Computed values

- SiGe with an a-SrO overlayer: r²SCAN (remark: a learned potential made the glass; this method failed its lab check) insulator density 4.264 g/cm³, gate dielectric optical permittivity ε_opt 3.365
- InAs with an a-TiO1.71N0.19 overlayer: r²SCAN (remark: a learned potential made the glass; this method failed its lab check) insulator density 3.338 g/cm³, gate dielectric optical permittivity ε_opt 4.990
- Ga2AsP with an a-Ca0.7Si0.3O1.3 overlayer: r²SCAN (remark: a learned potential made the glass; this method failed its lab check) insulator density 2.873 g/cm³, gate dielectric optical permittivity ε_opt 2.850
- 1L WS2 with an a-Sc0.8Si0.2O1.6 overlayer: r²SCAN (remark: a learned potential made the glass; this method failed its lab check) insulator density 3.435 g/cm³, gate dielectric optical permittivity ε_opt 3.733
- GaN with an a-Ti0.7Sc0.3O1.85 overlayer: r²SCAN (remark: a learned potential made the glass) insulator density 3.511 g/cm³, gate dielectric optical permittivity ε_opt 4.641
- Ge with an a-Sc0.8Al0.2O1.5 overlayer: r²SCAN (remark: a learned potential made the glass; this method failed its lab check) insulator density 3.555 g/cm³, gate dielectric optical permittivity ε_opt 3.908
- 4H-SiC with an a-Ti0.8Al0.2O1.9 overlayer: r²SCAN (remark: a learned potential made the glass) insulator density 3.165 g/cm³, gate dielectric optical permittivity ε_opt 4.156
- In2AsP with an a-Sc0.8Ca0.2O1.4 overlayer: r²SCAN (remark: a learned potential made the glass; this method failed its lab check) insulator density 3.522 g/cm³, gate dielectric optical permittivity ε_opt 3.975
- GaN with an a-Al0.8Sn0.2O1.6 overlayer: r²SCAN (remark: a learned potential made the glass) insulator density 3.894 g/cm³, gate dielectric optical permittivity ε_opt 3.016
- GaN with an a-Al0.8Zn0.2O1.4 overlayer: r²SCAN (remark: a learned potential made the glass) insulator density 3.286 g/cm³, gate dielectric optical permittivity ε_opt 2.785
- amorphous Al1O1.29N0.14 on SiGe: r²SCAN (remark: a learned potential made the glass; this method failed its lab check) insulator density 3.122 g/cm³, gate dielectric optical permittivity ε_opt 2.936
- InAlAs2 with an a-Al0.9Si0.1N1.03 overlayer: r²SCAN (remark: a learned potential made the glass; this method failed its lab check) insulator density 3.076 g/cm³, gate dielectric optical permittivity ε_opt 4.421
- Si with an a-AlO0.33N0.78 overlayer: r²SCAN (remark: a learned potential made the glass; this method failed its lab check) insulator density 3.034 g/cm³, gate dielectric optical permittivity ε_opt 3.930
- 1L WS2 with an a-Nb0.7Ta0.3O2.5 overlayer: r²SCAN (remark: a learned potential made the glass; this method failed its lab check) insulator density 4.607 g/cm³, gate dielectric optical permittivity ε_opt 4.019
- GaN with an a-Al2Ba2O5 overlayer: r²SCAN (remark: a learned potential made the glass) insulator density 4.263 g/cm³, gate dielectric optical permittivity ε_opt 2.956
- amorphous Ti0.8B0.2O1.9 on GaN: r²SCAN (remark: a learned potential made the glass) insulator density 2.844 g/cm³, gate dielectric optical permittivity ε_opt 3.871
- GaN with an a-Sc0.9La0.1O1.5 overlayer: r²SCAN (remark: a learned potential made the glass) insulator density 3.972 g/cm³, gate dielectric optical permittivity ε_opt 4.206
- GaN with an a-Ti0.9B0.1O1.95 overlayer: r²SCAN (remark: a learned potential made the glass) insulator density 2.812 g/cm³, gate dielectric optical permittivity ε_opt 3.910
- 1L WS2 with an a-Al0.9Ti0.1O1.55 overlayer: r²SCAN (remark: a learned potential made the glass; this method failed its lab check) insulator density 2.996 g/cm³, gate dielectric optical permittivity ε_opt 2.856
- GaSb with an a-Ti0.7Ta0.3O1.56N0.39 overlayer: r²SCAN (remark: a learned potential made the glass; this method failed its lab check) insulator density 4.847 g/cm³, gate dielectric optical permittivity ε_opt 5.199
- 4H-SiC with an a-Al0.9Ca0.1O1.45 overlayer: r²SCAN (remark: a learned potential made the glass) insulator density 2.934 g/cm³, gate dielectric optical permittivity ε_opt 2.705
- amorphous Ba0.7Si0.3O1.3 on GaN: r²SCAN (remark: a learned potential made the glass) insulator density 4.654 g/cm³, gate dielectric optical permittivity ε_opt 3.020
- InAlAs2 with an a-TiO2 overlayer: r²SCAN (remark: a learned potential made the glass; this method failed its lab check) insulator density 3.211 g/cm³, gate dielectric optical permittivity ε_opt 4.547
- 1L MoSe2 with an a-Al0.8Mg0.2O1.4 overlayer: r²SCAN (remark: a learned potential made the glass; this method failed its lab check) insulator density 2.905 g/cm³, gate dielectric optical permittivity ε_opt 2.667
- GaN with an a-Al0.9Hf0.1O1.55 overlayer: r²SCAN (remark: a learned potential made the glass) insulator density 3.883 g/cm³, gate dielectric optical permittivity ε_opt 2.891
- 4H-SiC with an a-Sr0.9Si0.1O1.1 overlayer: r²SCAN (remark: a learned potential made the glass) insulator density 4.240 g/cm³, gate dielectric optical permittivity ε_opt 3.188
- GaN with an a-Sc0.8Si0.2O1.16N0.29 overlayer: r²SCAN (remark: a learned potential made the glass) insulator density 3.492 g/cm³, gate dielectric optical permittivity ε_opt 4.276
- amorphous Nb0.6Si0.4O2.3 on Ge: r²SCAN (remark: a learned potential made the glass; this method failed its lab check) insulator density 3.179 g/cm³, gate dielectric optical permittivity ε_opt 3.194
- 1L MoTe2 with an a-TiO2 overlayer: r²SCAN (remark: a learned potential made the glass; this method failed its lab check) insulator density 3.211 g/cm³, gate dielectric optical permittivity ε_opt 4.547
- GaN with an a-Al0.7Si0.3O0.37N0.86 overlayer: r²SCAN (remark: a learned potential made the glass) insulator density 2.993 g/cm³, gate dielectric optical permittivity ε_opt 3.777
- GaN with an a-Ti0.8Ta0.2O2.1 overlayer: r²SCAN (remark: a learned potential made the glass) insulator density 3.971 g/cm³, gate dielectric optical permittivity ε_opt 4.258
- amorphous Sc0.9Ba0.1O1.45 on 4H-SiC: r²SCAN (remark: a learned potential made the glass) insulator density 3.910 g/cm³, gate dielectric optical permittivity ε_opt 4.057